the gas-phase protolysis Ti(N(CH3)2)4 + NH3 → Ti(N(CH3)2)3(NH2) + HN(CH3)2 by transition-state theory with Eckart tunneling on r²SCAN-D4//ωB97X-D3(BJ) (remark: the same calculation in ωB97M-V missed its lab check on rates) -> common logarithm of the high-pressure limiting rate coefficient in cm³ molecule⁻¹ s⁻¹ at 100 °C -20.6, common logarithm of the high-pressure limiting rate coefficient in cm³ molecule⁻¹ s⁻¹ at 200 °C -19.3, common logarithm of the high-pressure limiting rate coefficient in cm³ molecule⁻¹ s⁻¹ at 300 °C -18.4, common logarithm of the high-pressure limiting rate coefficient in cm³ molecule⁻¹ s⁻¹ at 400 °C -17.6
bare tungsten(110), reaction Mo(NMe2)4 → C8H23MoN4* + H* (by C-H scission; Mo(NMe2)4 = tetrakis(dimethylamido)molybdenum) at a full inhibitor layer of butanethiol (bound by BuSH → C4H9* + S* + ½ H2; 2.7 per nm²), less one molecule per cell,, supercell area of 1.48 nm² by rev-vdW-DF2//r²SCAN+rVV10 (remark: not checked against measurements) -> reaction energy with the products still adsorbed, referenced to the separated reactants -1.16 eV
methyl-functionalized amorphous SiO2 (model of SiOCH) with 2.8 Si-CH3/nm² and 1.4 OH/nm², NH3 adsorbed on a full inhibitor layer of acetic acid (bound by AcOH + OH* → C2H3O2* + H2O; 0.7 per nm²), 1.45 nm² supercell, gas pressure 10 Pa by transition-state theory on r²SCAN+rVV10 (remark: this method missed its lab check on layers' densities and losses; one patch of a glass that a learned potential made; the slab may have a lower form) -> log10 of the equilibrium site occupancy (fraction of sites) by the intact molecule at 250 °C, neglecting reactions -9.9
amorphous In-Ga-Zn-O (In:Ga:Zn = 1:2:1), Ga atom (bonded to 5 O; to 6 O without the defect; 3.79 Å from the defect) at interstitial H (charge -1; as a hydroxyl; nearest metals Ga at 2.5 Å, Ga at 2.6 Å, Ga at 2.6 Å, Ga at 2.6 Å and In at 2.6 Å) by DFT (r2SCAN) (remark: not checked against measurements; a learned potential made the glass; metals trap two of the electrons, and in HSE06 such forms are almost never as stable as charge +1; without the cell's charged background, about 0.2 eV higher per unit of positive charge; with the core hole its sign may differ) -> Ga 1s binding energy shift in the initial-state approximation, relative to the Ga mean in the pristine film 0.15 eV, ΔEB(Ga 1s, initial state) with respect to the same site in the defect-free cell -0.12 eV
gaseous RuHF3, name: trifluorohydridoruthenium by ωB97M-V//ωB97X-D3(BJ) (remark: not checked against measurements) -> anion vertical detachment energy 4.19 eV
gas-phase reaction GaCl(NH2)2 → Ga(NH2)2 + Cl by a collision-limit estimate on PBE0-D3(BJ) (remark: not checked against measurements) -> log10 of an upper bound on the high-pressure rate constant in s⁻¹ at 200 °C -31.8, log10 of an upper bound on the high-pressure rate constant in s⁻¹ at 300 °C -23.4, log10 of an upper bound on the high-pressure rate constant in s⁻¹ at 400 °C -17.5
Mo(111) with adsorbed N2H4 by rev-vdW-DF2 -> smallest bond length between N of the adsorbate and Mo of the surface 2.40 Å, longest nitrogen-hydrogen bond length in the adsorbate 1.04 Å, length of the N–N bond in the adsorbed state 1.47 Å
cyclo[C(CCH2)CHCHCHCH]* → cyclo[C(CCH)CHCHCHCH]* + H* on Al/Ir-terminated IrAl(110) by RPBE//rev-vdW-DF2 (remark: not checked against measurements) -> energy change of the surface reaction, each species adsorbed on its own -0.13 eV
zincite (zinc monoxide), Br substitutional on O (Br_O), charge +1, atom: O with 4 Zn at 1.93 to 1.98 Å, 3.3 Å from the defect by DFT (r2SCAN) -> net Bader charge on O in the ground state -1.27 e, change in O Bader charge relative to the perfect crystal 0.00 e
bare ruthenium(0001), reaction C5H7O2* + NH3 → Hacac + NH2* at a full inhibitor layer of acetylacetone (enol) (bound by Hacac → C5H7O2* + ½ H2; 2.5 per nm²), supercell area of 1.57 nm² by r²SCAN+rVV10 (remark: this method missed its lab check on layers' densities and losses; a higher saddle may lie on the way) -> activation barrier from the adsorbed state 1.49 eV, ETS relative to the separated reactants 0.66 eV
SiH3I adsorbed on Si-terminated C49-TiSi2(021) (axes a < c < b) by rev-vdW-DF2 (remark: this method missed its lab check on binding energies; some starts fell apart, so it may be short-lived) -> free energy of adsorption with harmonic vibrational contributions at 200 °C and 10 Pa 0.82 eV, free energy of adsorption with harmonic vibrational contributions at 300 °C and 10 Pa 1.07 eV, free energy of adsorption with harmonic vibrational contributions at 400 °C and 10 Pa 1.31 eV
CaF2-type nickel disilicide, Cu substitutional on Ni (Cu_Ni) by RPBE (remark: not checked against measurements) -> diagonal component of the isotropic elastic dipole tensor, P11 = P22 = P33 (positive for lattice expansion) 4.7 eV
polar Pca2₁ Hf0.5Zr0.5O2 containing Y on 6.25% of cation sites together with compensating O-site vacancies on 1.56% of O sites, (001) layer strained biaxially by +3%, random alloy modelled by a single Hf15Zr15Y2O63 SQS, no domain walls, long axis as 1 and polarization direction as 3, fluorite taken as the nonpolar reference by DFT (PBEsol) (remark: not checked against measurements) -> stiffness coefficient C11 151 GPa, stiffness coefficient C22 317 GPa, stiffness coefficient C33 312 GPa, stiffness coefficient C23 94 GPa, stiffness coefficient C13 47 GPa, stiffness coefficient C12 29 GPa
polar orthorhombic (Pca21) Hf0.5Zr0.5O2 with In on 3.12% of the cation sites and Ta on 3.12% of the cation sites, no applied stress, random alloy modelled by one Hf15Zr15InTaO64 SQS, single-domain, axis convention: 1 the longest axis, 3 parallel to P on the fluorite-referenced branch by DFT (r2SCAN) (remark: not checked against measurements) -> stiffness coefficient C11 355 GPa, stiffness coefficient C22 398 GPa, stiffness coefficient C33 390 GPa, stiffness coefficient C23 129 GPa, stiffness coefficient C13 102 GPa, stiffness coefficient C12 137 GPa
MgCl2(10-14), reaction Mg(py)* + 2 Cl* → Mg vacancy + MgCl2(py)(g) (py = pyridine) at a top Mg atom (originally bonded to 5 Cl), 1.56 nm² cell by r²SCAN+rVV10 (remark: not checked against measurements) -> desorption energy (E_des) of the etch product 3.12 eV
a-InGaZnO4, O atom (bonded to 2 Ga and 1 Zn; 3.20 Å from the defect) at interstitial H (charge -1; as a hydroxyl; nearest metals Zn at 2.5 Å, Zn at 2.5 Å, Ga at 2.7 Å, In at 2.9 Å and Ga at 3.0 Å) by HSE06 on r²SCAN geometries (remark: such values missed their lab check; a learned potential made the glass; it may ionize in a larger cell; metals trap two of the electrons, and in HSE06 such forms are almost never as stable as charge +1) -> NQCC C_Q for ¹⁷O 5.24 MHz
the reaction PH3* → PH2* + H* on Si-terminated PtSi(011) (axes b < a < c) by RPBE//rev-vdW-DF2 -> reaction barrier measured from the adsorbed reactant 0.34 eV, saddle-point energy with respect to the gaseous reactant 0.02 eV
one Na atom on free-standing monolayer 1H-MoS2 with two S vacancies, one in each face and as close as they can be, at 2% biaxial tension by rev-vdW-DF2 on r²SCAN+rVV10 geometries (remark: the same calculation in r2SCAN+rVV10 missed its lab check) -> E_ads at the most favorable site, referenced to the isolated atom, positive for binding 2.24 eV, transition-state energy for penetration relative to the free atom 2.78 eV, energy at the most stable site relative to an adatom on the pristine sheet -0.75 eV, energy at the through-sheet saddle point with respect to an adatom on the defect-free sheet 4.28 eV
silicon-rich amorphous SiN:H containing 13 at.% hydrogen (modeled as Si52N56H16), reaction Si-N + HF → Si-F + H-N of one molecule with one Si-N bond, bond with the minimum transition-state energy among those sampled by rev-vdW-DF2 on r²SCAN+rVV10 geometries (remark: barely checked against measurements; the glass is a bond-switching model; probably about 0.2 eV too low, to judge by coupled cluster on molecules; the molecule may have easier ways to react; the attacked bond doesn't fully break) -> ΔE‡ relative to the molecule's lowest minimum beside the bond 0.41 eV
aqueous [Co(C2O4)(H2O)4]⁺ ion, octahedral, singlet, ligand bound by 2 carboxyl O; ligand, in any protonation state: oxalate by ωB97M-V/SMD//B3LYP-D4 with no outer waters -> IAO partial charge of Co 1.48 e, intrinsic atomic orbital charge on the oxalate ligand -1.31 e, ⟨q_IAO⟩ of the H₂O ligands 0.21 e, most positive H atomic charge (IAO) 0.453 e
wurtzite GaN with Er on 16.7% of the cation sites, stress-free, one quasi-random Ga40Er8N48 cell, single domain by DFT (r2SCAN) (remark: the same calculation in r2SCAN+rVV10 missed its lab check) -> piezoelectric charge constant d33 6.6 pm/V, piezoelectric charge constant d31 -3.0 pm/V, piezoelectric charge constant d15 -3.8 pm/V, thin-film piezoelectric coefficient d33,f along c, substrate-clamped 4.27 pm/V
neutral Ru atom interacting with a neutral Cs atom in vacuum, lowest-energy spin-unrestricted solution found by scalar-relativistic r²SCAN -> Nα − Nβ at R = 0.8 Å 1, Nα − Nβ at R = 0.9 Å 1, Nα − Nβ at R = 1 Å 1, Nα − Nβ at R = 1.1 Å 1, Nα − Nβ at R = 1.2 Å 1, Nα − Nβ at R = 1.3 Å 1
Sr3Ti2O7 in the Ruddlesden-Popper structure with potassium on strontium sites and tantalum on titanium sites (1 K and 1 Ta in 2 formula units), lowest arrangement found, stress-free, space group C2, the ideal Ruddlesden-Popper cell's axes a ≤ b, single domain at 0 K and fixed strain by DFT (LDA) (remark: the same calculation in r2SCAN+rVV10 missed its lab check; the cell is polar, so this may be a frozen ferroelectric's response; its symmetry isn't settled) -> dielectric constant along b between fields of ±1 MV/cm 104, induced polarisation along the b axis at 1 MV/cm 9.11 μC cm⁻², energy stored per unit volume in a 1 MV/cm field parallel to b 4.18 J/cm³
TiN(111) with a full layer of O in place of the next N layer, with adsorbed HfI4, molecular adsorption, coverage 1.08 nm⁻² by vdW-DF2 (remark: an idealized termination; at best metastable, as a reacted form is lower in r2SCAN+rVV10; a bond of the surface opens) -> shortest Hf_ads–O_surf bond distance 2.04 Å